formula & symmetry & system & lab value & method & remark & result \\
\hline
PbSiBi$_{2}$ & R3m, #160 & at p = 2 GPa & - & HSEsol & - & calculated bandgap energy 0.0 eV \\
Cd$_{2}$SSe & R3m, #160 & R3m-type order, 25% pairs of dissimilar atoms & - & Stillinger-Weber (force field) & - & volume 26 Å³ per atom \\
intermetallic MnFe$_{2}$CoNi$_{8}$ & Pmm2, #25 & under uniaxial strain of -1.2% in the [010] direction & - & MEAM (force field) & - & energy difference ΔE with respect to the unstrained lattice 0.872 meV/atom; σ$_{uniaxial}$ (tensile > 0) -2.061 GPa \\
Ni4TiGeO8 & F-43m & +2.25% biaxial strain in the (111) plane & - & HSE03 & - & calculated bandgap energy 3.3 eV \\
hafnium vanadium oxide (HfVO$_{4}$) & P2$_{1}$/c, #14 & - & - & GGA-PBEsol & - & formation energy -3.0 eV/atom \\
6H-SiC & P63mc & - & shear modulus 183 GPa (α (mainly 6H), ceramic, pressureless sintered with B, residual graphite, density 3.163 g/cm3, ultrasonic wave speeds), Young's modulus 450 GPa (6H, approximate value), C11 500 GPa (6H, single crystal, 298 K, mixed polytype specimen, predominantly 6H), C12 95 GPa (6H, single crystal), C13 52 GPa (6H) & GGA-PBEsol & - & VRH shear modulus G 186.4 GPa; VRH-averaged elastic modulus E 436.8 GPa; c$_{11}$ 494.2 GPa; c$_{12}$ 114.6 GPa; c$_{13}$ 57.58 GPa \\
cobalt germanide (CoGe$_{2}$) & Cmce, #64 & - & CoGe2 (face-centered orthorhombic): density 7.5 g/cm³ & r²SCAN & - & theoretical density 8.007 g/cc; nearest-neighbor distance averaged over all atoms 2.447 Å; a-axis lattice constant 10.81 Å; lattice constant b 5.598 Å; lattice parameter c 5.600 Å; mean bond length between the Co site and its 9 nearest neighbours 2.460 Å \\
MnFePtCo5 & Pmmm & -1% uniaxial strain along [010] & - & GGA-PBE & - & volume 12 Å³ per atom \\
barium silver oxide (BaAg$_{2}$O$_{2}$) & I4$_{1}$/amd, #141 & - & - & r2SCAN+rVV10 & - & calculated direct gap E$_{g}$,dir 2.134 eV \\
indium gallium selenide (InGaSe$_{2}$) & - & atomically thin sheet, +0.8% in-plane uniaxial strain perpendicular to the shortest lattice vector & - & GGA-PBE & without LO-TO splitting & top zone-centre optical mode 259 cm^-1 \\
tantalum sulfide (Ta$_{2}$S$_{5}$) & Pmmn, #59 & - & - & HSE06@PBE & - & calculated bandgap energy 1.7 eV \\
copper cadmium gallium sulfide (CuCd$_{2}$GaS$_{4}$) & I$\bar{4}$2m, #121 & -2.4% isotropic strain within the (100) plane & - & PET-MAD-S 1.6 (machine-learned potential) & - & energy difference ΔE with respect to the unstrained lattice 5.431 meV/atom; direction-averaged in-plane stress σ$_{ip}$ (positive for tension) -1.684 GPa \\
In$_{2}$TeSe & R3m, #160 & - & - & LDA & without LO-TO splitting & top zone-centre optical mode 218 cm^-1 \\
lead germanide (PbGe$_{7}$) & P3m1, #156 & - & - & PET-OMAD-S (machine-learned potential) & - & formation energy 0.1 eV/atom \\
cadmium zinc selenide (Cd$_{4}$ZnSe$_{5}$) & I$\bar{4}$m2, #119 & +1.6% [001] uniaxial strain, lateral dimensions fixed & - & mBJ & - & harmonic mean of the directional hole effective masses 0.409 m_e \\
strontium copper fluoride (SrCuF$_{3}$) & P2/m, #10 & - & - & GGA-PBE & - & formation energy -2.6 eV/atom \\
scandium indium oxide (ScIn$_{3}$O$_{6}$) & Cm, #8 & at the lattice parameters of ScGa$_{3}$O$_{6}$ & - & GGA-PBE & - & calculated bandgap energy 1.3 eV \\
Mg$_{4}$Te$_{3}$Se & P$\bar{4}$3m, #215 & - & - & GGA-PBEsol & - & formation energy -0.9 eV/atom \\
intermetallic NiCu$_{2}$Al & F$\bar{4}$3m, #216 & - & - & PET-MAD-S 1.6 (machine-learned potential) & - & lowest zone-center optical phonon frequency (negative if imaginary) 174.4 cm^-1 \\
Hf$_{2}$TaS$_{5}$Se & Cm, #8 & +1.5% isotropic strain within the (001) plane & - & r²SCAN & - & calculated bandgap energy 0.0 eV \\
Co3NiSi8 & R-3m & -0.5% uniaxial strain along [11-20] & - & GFN1-xTB (tight binding) & - & energy difference ΔE with respect to the unstrained lattice 0.116 meV/atom; σ$_{uniaxial}$ (tensile > 0) -0.558 GPa \\
lead selenide (PbSe) & - & atomically thin sheet & - & RPBE & - & calculated direct gap E$_{g}$,dir 1.489 eV \\
intermetallic WPt & P4/nmm, #129 & - & - & PET-OMat-S (machine-learned potential) & without LO-TO splitting & top zone-centre optical mode 197 cm^-1 \\
strontium titanium iron oxide (Sr$_{2}$TiFeO$_{6}$) & Fm$\bar{3}$m, #225 & - & - & HSE06 & doubtful: the run may have ended in a false, metastable or unconverged electronic or spin state & maximum spin magnetic moment on a single atom 1.740 μ_B \\